Computed values

The point defect Ge_Cu in delafossite LaCuO2 (1 out of 8) was studied in PBEsol+U, where its total spin moment ms of the cell equals 1 μB and its maximum atom-resolved spin moment equals 0.281 μB.
Within PBEsol+D3(BJ), the point defect As_Te (next to 1 Bi and 5 Sb) in a sheet of BiSb3Se4Te2 (1 out of 4) (remark: doubtful) is found to have a total spin moment ms of the cell of 0.322 μB and a maximum atom-resolved spin moment of 0.033 μB.
Hg substituting for Al (site 2 of 2) in Ga3Al4N7 [C2/m] (1 in 16) was studied in r²SCAN, where its total spin moment ms of the cell equals 1 μB and its maximum atom-resolved spin moment equals 0.176 μB.
The point defect S_Cl (site 1 of 3) in CsAlCl4 [Pnma, No. 62] (1 out of 32) was studied in GGA-PBEsol, where its total spin moment ms of the cell equals 1 μB and its maximum atom-resolved spin moment equals 0.507 μB.
Within r²SCAN+D3(BJ), In substituting for W (6-fold site) in a sheet of WSTe (1 in 12) is found to have a total spin moment ms of the cell of 0.996 μB and a maximum atom-resolved spin moment of 0.207 μB.
Within GGA-PBEsol, the point defect Vac_Pt^× (site 1 of 4) in V2Pt9Au [P4/mmm, No. 123] (supercell size: 24 atoms) (remark: doubtful) is found to have a total spin moment ms of the cell of 0.752 μB.
Within LAK, the point defect Mg_Zr^× in Mg2ZrO4 [Fd-3m, No. 227] (supercell size: 28 atoms) is found to have a total spin moment ms of the cell of 2 μB and a maximum atom-resolved spin moment of 0.371 μB.
The point defect F_i^× in Ba2F2BrI [P4mm, No. 99] (supercell size: 24 atoms) was studied in HSE (remark: doubtful), where its total spin moment ms of the cell equals 0.000 μB and its maximum atom-resolved spin moment equals 0.000 μB.
Within r²SCAN, Zn substituting for Ge (6-fold site) in titanite-type CaGe2O5 [C2/c] (1 in 8) is found to have a total spin moment ms of the cell of 2 μB and a maximum atom-resolved spin moment of 0.691 μB.
A neutral O vacancy (3-fold site) in RbAmCO5 [P63/mmc] (48-atom cell) was studied in r²SCAN, where its total spin moment ms of the cell equals 24 μB and its maximum atom-resolved spin moment equals 4.497 μB.
Within PBEsol+U, the point defect Gd_Ti in half-Heusler TiPtGe (1 out of 8) (remark: doubtful) is found to have a total spin moment ms of the cell of 7.634 μB and a maximum atom-resolved spin moment of 6.926 μB.
Within r²SCAN, the point defect Sb_S in Ag2SO3 [P2_1/c, No. 14] (1 out of 8) is found to have a total spin moment ms of the cell of 1 μB and a maximum atom-resolved spin moment of 0.170 μB.
Within GGA-PBEsol, the point defect N_O (next to 1 Zr) in SrLa2ZrO6 [R3, No. 146] (4.17% N-doped) is found to have a total spin moment ms of the cell of 1 μB and a maximum atom-resolved spin moment of 0.640 μB.
Within GGA-PBEsol, the point defect Mn_Fe in Sr2FeAsO6 [I4/m, No. 87] (1 out of 4) (remark: not the ground state; doubtful: the moment doesn't fit the electron count, so bands are partly filled on this k-mesh) is found to have a total spin moment ms of the cell of 18.49 μB and a maximum atom-resolved spin moment of 3.764 μB.
Within RS-DDH, the point defect Hg_Al (site 1 of 2) in Ga3Al2N4P [Cm, No. 8] (1 out of 6) (remark: doubtful) is found to have a total spin moment ms of the cell of 0.000 μB and a maximum atom-resolved spin moment of 0.000 μB.
The point defect As_Se (site 4 of 4) in Mg3Pb4S3Se4 [Cm, No. 8] (1 out of 12) was studied in r²SCAN (remark: doubtful: the moment doesn't fit the electron count, so bands are partly filled on this k-mesh), where its total spin moment ms of the cell equals 0.556 μB and its maximum atom-resolved spin moment equals 0.126 μB.
The point defect W_In in CuAu-ordered CuInS2 (1 out of 8) was studied in r²SCAN, where its total spin moment ms of the cell equals 1 μB and its maximum atom-resolved spin moment equals 0.600 μB.
Within PBEsol+U, the point defect Nb_W in CaWO4 [C2/c, No. 15] (1 out of 4) is found to have a total spin moment ms of the cell of 1 μB and a maximum atom-resolved spin moment of 0.143 μB.
Within HSE, Co substituting for Se in β-InSe [P63/mmc] (25% Co) (remark: doubtful) is found to have a total spin moment ms of the cell of 0.000 μB and a maximum atom-resolved spin moment of 0.000 μB.
Within r²SCAN, Fe substituting for Cu in Mg3Y2Cu [R-3m] (1 in 4) (remark: doubtful) is found to have a total spin moment ms of the cell of 2.685 μB.
Within GGA-PBEsol, the point defect W_Nb in half-Heusler NbCoGe (1 out of 8) (remark: doubtful: the moment doesn't fit the electron count, so bands are partly filled on this k-mesh) is found to have a total spin moment ms of the cell of 0.528 μB and a maximum atom-resolved spin moment of 0.057 μB.
Within DFT-LDA, Pb substituting for Sb (site 2 of 2) in RbSbS2 [P-1] (12.5% Pb) is found to have a total spin moment ms of the cell of 1 μB and a maximum atom-resolved spin moment of 0.245 μB.
Within SCAN+rVV10, V substituting for Al in zinc-blende AlP [F-43m] (1 in 27) is found to have a total spin moment ms of the cell of 1.999 μB and a maximum atom-resolved spin moment of 1.865 μB.
The point defect I_S (site 2 of 3) in NaScP2S6 [Fdd2, No. 43] (1 out of 24) was studied in DFT-LDA, where its total spin moment ms of the cell equals 1 μB and its maximum atom-resolved spin moment equals 0.309 μB.
The point defect Si_Mg (site 2 of 2) in β-MgMoO4 (1 out of 4) was studied in r²SCAN+rVV10, where its total spin moment ms of the cell equals 0.000 μB and its maximum atom-resolved spin moment equals 0.420 μB.
Pb substituting for In (site 1 of 4) in In4Al3As6Sb [Cm] (1 in 12) was studied in optB88-vdW (remark: doubtful), where its total spin moment ms of the cell equals 0.181 μB and its maximum atom-resolved spin moment equals 0.032 μB.
Within GGA-PBEsol, the point defect F_O (site 5 of 12) in RbHSeO4 [P1, No. 1] (4.17% F-doped) is found to have a total spin moment ms of the cell of 1 μB and a maximum atom-resolved spin moment of 0.229 μB.
The point defect V_Na^× (site 2 of 2) in Na4AgI5 [R-3m, No. 166] (supercell size: 30 atoms) was studied in GGA-PBEsol (remark: doubtful: the moment doesn't fit the electron count, so bands are partly filled on this k-mesh), where its total spin moment ms of the cell equals 0.765 μB and its maximum atom-resolved spin moment equals 0.090 μB.
The point defect Ba_K (next to 4 F and 2 H) in K2HF [P4/mmm, No. 123] (1 out of 16) was studied in r²SCAN (remark: doubtful: the moment doesn't fit the electron count, so bands are partly filled on this k-mesh), where its total spin moment ms of the cell equals 0.737 μB and its maximum atom-resolved spin moment equals 0.099 μB.
The point defect Pt_Fe in FeIr7 [I4/mmm, No. 139] (1 out of 4) was studied in rMS-RPBEl (remark: doubtful), where its total spin moment ms of the cell equals 4.054 μB.
The point defect Pd_Ru (site 1 of 3) in Sc6Ru5Fe [C2/m, No. 12] (1 out of 10) was studied in r²SCAN (remark: doubtful: the cells may be in different spin or electronic states, so their differences needn't come from the stated change), where its total spin moment ms of the cell equals 4.973 μB.
The point defect V_As^× (4-fold site) in FeAs2O [Pmc2_1, No. 26] (supercell size: 32 atoms) was studied in r²SCAN0, where its total spin moment ms of the cell equals 1 μB and its maximum atom-resolved spin moment equals 3.661 μB.